1. (11-20) Co2Pt2Ni3 surface (R-3m, rhombohedral), 6.5 Å film: DFT (PBEsol) specific surface energy 2.37 J/m2
2. ZrTi2V6Mn3 (Immm, orthorhombic): MACE-MPA-0 (machine-learned potential) arithmetic mean of the Voigt and Reuss shear moduli 45.87 GPa, polycrystalline Young's modulus (Hill) 126.1 GPa, highest phonon frequency at q = 0 for the cell used in the calculation 264.4 cm^-1, mixing enthalpy with respect to Immm TiV2Mn and Immm ZrV2Mn 0.842 meV per atom, Hill-averaged Poisson ratio 0.374, speed of sound (longitudinal, polycrystalline) 5.897 km s⁻¹
3. Nb4ZnSnC2 (P-6m2), neutral Sn-on-Nb antisite (site 1 of 2), 32-atom cell: optPBE-vdW D(E) averaged from about 0.4 eV below to about 0.4 eV above EF 0.525 states/eV per atom
4. pyrite-type SiN2, Ge dopant on a Si site, 1 in 8: LAK (remark: doubtful: it includes the strain energy of another functional's geometry) substitution energy E_sub 2.50 eV
5. 2H-NbSe2, N dopant on a Se site, 1 in 16: HISS (remark: doubtful: the cells may differ in a second way, such as a distortion that only some of them made, so their differences needn't come from the stated change) D(E) averaged from about 0.4 eV below to about 0.4 eV above EF 0.515 states/eV per atom
6. AlB5N6 (P-62m): evGW0@r2SCAN computed electronic band gap 5.82 eV
7. Nb2Mo4IrRh (Pm): DFT (r2SCAN) density 11.33 g/cc, mean nearest-neighbor separation 2.574 angstrom, average distance from Ir to its 12 nearest neighbors 2.808 angstrom, average distance from Rh to its 12 nearest neighbors 2.811 angstrom
8. (110) Ca2Sn2AsP surface (P4mm, tetragonal), 11.8 Å film: BEEF-vdW computed electronic band gap 0.00 eV
9. MgCd2S3, (10-10) film, about 10 Å thick ({211} on the underlying cubic axes): DFT (LDA) electron affinity 4.84 eV
10. hexagonal LaH3O3 (P63/m, hexagonal), neutral missing H atom, 28-atom cell: DFT (PBEsol) total spin moment per cell 1 μB, maximum spin magnetic moment on a single atom 0.710 μB
11. La3CuO6 (Cmc21, orthorhombic), neutral missing O atom (site 4 of 4), 40-atom cell: DFT (r2SCAN) computed largest spacing between adjacent energy levels near the Fermi level 1.537 eV, computed highest occupied to lowest unoccupied eigenvalue gap 0.482 eV
12. (101) InBi surface (P4/nmm, tetragonal), 10.4 Å film: DFT (PBEsol) specific surface energy 0.39 J/m2
13. BaIrGe (P4/nmm, tetragonal), As dopant on a Ge site, 1 in 16: r2SCAN+SOC (remark: doubtful: it includes the strain energy of another functional's geometry) substitution energy E_sub -0.43 eV
14. Rb3FeO3 (C2/m, monoclinic), Ni dopant on a Fe site, 1 in 4: r2SCAN+rVV10 total spin moment per cell 2 μB, maximum spin magnetic moment on a single atom 3.692 μB
15. ordered CdS0.4Te0.6 (Imm2, orthorhombic): r2SCAN+SOC (remark: doubtful: it includes the strain energy of another functional's geometry) formation energy -0.64 eV atom⁻¹
16. Ba3EuTi4O10 (I4/mmm, tetragonal): DFT (r2SCAN) computed electronic band gap 0.00 eV
17. (100) EuC2 surface (I4/mmm, tetragonal), 5.7 Å film: hybrid DFT (HSE06) (remark: doubtful: it includes the strain energy of another functional's geometry) specific surface energy 0.94 J/m2
18. MnSnSe4 (P2/m, monoclinic), two-dimensional (2D) nanosheet, 1 layer: r2SCAN+rVV10 cleavage energy 0.29 J/m2
19. Zn3S2Te (P63mc, hexagonal), Se dopant on a Te site, 1 in 6: DD-RSH-CAM computed largest spacing between adjacent energy levels near the Fermi level 1.605 eV, computed highest occupied to lowest unoccupied eigenvalue gap 1.605 eV
20. (001) α-PbCl2-type MnF2 surface, 13.7 Å film: DFT (PBEsol) (remark: not the ground state; doubtful: the cells may differ in a second way, such as a distortion that only some of them made, so their differences needn't come from the stated change) computed electronic band gap 1.61 eV [experiment: bulk MnF2 (phase not stated): band gap 9.9 eV (polymorph uncertain)]
21. In5GaTeSe5, neutral In vacancy (site 3 of 5) in a sheet, 36-atom cell, from the pure elements: BEEF-vdW (remark: doubtful: it includes the strain energy of another functional's geometry) formation enthalpy 2.30 eV
22. TiCoNiAl (F-43m), Pd substituting for Co, 1 in 8: DFT (r2SCAN) length of lattice vector a 5.843 angstrom, average nearest-neighbor distance at the 8-coordinate dopant site 2.592 angstrom, atomic volume change ΔΩ/Ω0 1.625 %
23. AgCu2I4 (I-4), neutral Ag-on-Cu antisite (site 1 of 2), 35-atom cell: DFT (r2SCAN) D(E) averaged from about 0.4 eV below to about 0.4 eV above EF 0.749 states/eV per atom
24. (10-10) IrRhPd surface (P-3m1, trigonal), 7.0 Å film: r2SCAN+SOC (remark: doubtful: it includes the strain energy of another functional's geometry) specific surface energy 2.38 J/m2
25. Y5SbBi4 (Immm): DFT (PBEsol) frequency of the lowest Γ-point optical mode (negative values denote imaginary frequencies) 40.33 cm^-1
26. SrAu4Zn6 (P-6m2, hexagonal), Cd dopant on an Au site (9-fold site), 25% Cd: MS-B86bl D(E) averaged from about 0.4 eV below to about 0.4 eV above EF 0.342 states/eV per atom
27. Sr4Cu2O4BrClI2 (Amm2, orthorhombic): DFT (PBEsol) D(E) averaged from about 0.4 eV below to about 0.4 eV above EF 0.178 states/eV per atom, mixing enthalpy with respect to I4mm Sr2CuO2ClI and I4mm Sr2CuO2BrI 1.194 meV per atom
28. KMgAuSe2 (P2/c, monoclinic), neutral missing K atom, 30-atom cell, from the pure elements: hybrid DFT (HSE06) (remark: doubtful: it includes the strain energy of another functional's geometry) formation enthalpy 3.63 eV
29. (010) Ca2ZnNAs surface (P21/m, monoclinic), 7.6 Å film: PET-OMAD-S+D3(BJ) (machine-learned potential) specific surface energy 1.40 J/m2
30. TiS2 (C2/m), sheet, 2 layers: rVV10 D(E) averaged from about 0.2 eV below to about 0.2 eV above EF 0.134 states/eV per atom
31. Ba3Ta2O7 (I4/mmm, tetragonal): hybrid DFT (HSE06) elastic modulus C33 242.2 GPa, elastic modulus C44 52.60 GPa, Hill-averaged Poisson ratio 0.290
32. (110) Sr2SnS3 surface (C2/c, monoclinic), 10.8 Å film: DFT (PBEsol) ionization energy 4.09 eV